First-principles data

Q: What does DFT (PBEsol) give for BaHF (space group F-43m, cubic) (remark: doubtful)?
A: The reciprocal of the direction-averaged inverse hole effective mass is 4.211 m₀.

Q: What does DFT (PBE) give for a 2D slab of SrBi₂O₄ (ε_biax = -0.75% in plane)?
A: The reciprocal of the direction-averaged inverse hole effective mass is 2.411 m₀, the E_strain is 0.798 meV/atom and the avg. in-plane σ2D (tension > 0) is -0.567 N/m.

Task: estimate the revTPSS result for NaBr₂F (space group P4/mmm, tetragonal).
Answer: reciprocal of the direction-averaged inverse hole effective mass 1.215 m₀

Task: estimate the DFT-LDA result for SnSrTi₂O₆ (space group Fm-3m, cubic) (remark: doubtful).
Answer: reciprocal of the direction-averaged inverse hole effective mass 0.658 m₀

Task: estimate the GFN1-xTB (tight binding) result for HfTi3O8 (space group Cm) (-1% biaxial strain in the (100) plane) (remark: doubtful).
Answer: reciprocal of the direction-averaged inverse hole effective mass 4.171 m₀

Task: estimate the GLLB-SC result for HfZr₂TiO₈ (space group P2, monoclinic) (+0.75% [010]/[001] shear strain) (remark: doubtful).
Answer: reciprocal of the direction-averaged inverse hole effective mass 3.983 m₀

Task: estimate the PBE+D3 result for Li₂MgSi₂O₆ (space group R-3, rhombohedral) (under 12 GPa).
Answer: reciprocal of the direction-averaged inverse hole effective mass 2.001 m₀

Q: What does RPBE give for Dion–Jacobson layered perovskite CsLaNb₂O₇ (uniaxial [100] strain of -2%)?
A: The reciprocal of the direction-averaged inverse hole effective mass is 1.496 m₀.

Task: estimate the PBEsol+D3 result for SnCdO₂ (space group P4mm, tetragonal) (in the unit cell of SnZnO₂).
Answer: reciprocal of the direction-averaged inverse hole effective mass 0.803 m₀

Q: What does DFT (PBE) give for CuInW₂O₈ (space group P2, monoclinic) (uniaxial [001] strain of -2%) (remark: doubtful)?
A: The reciprocal of the direction-averaged inverse hole effective mass is 3.147 m₀.

Q: What does DFT (PBE) give for Ba₂ZrPbO₆ (space group P4/mmm, tetragonal) (remark: doubtful)?
A: The reciprocal of the direction-averaged inverse hole effective mass is 1.242 m₀.

Task: estimate the r2SCAN meta-GGA result for ilmenite-type CdTiO₃ (remark: doubtful).
Answer: reciprocal of the direction-averaged inverse hole effective mass 1.701 m₀